| crystal | space group | theory | mean Bader charge (La) [e] | mean Bader charge (Y) [e] | mean Bader charge (P) [e] | mean Bader charge (S) [e] |
|---|---|---|---|---|---|---|
| LaYPS | R3m | r²SCAN | 1.62 | 1.84 | -1.92 | -1.54 |